First-principles data

Cu1 Ni2 (001) surface (#15), 6.1 Å film | HSEsol (remark: doubtful: the cells may be in different spin or electronic states, so their differences needn't come from the stated change) | workfunction 4.38 eV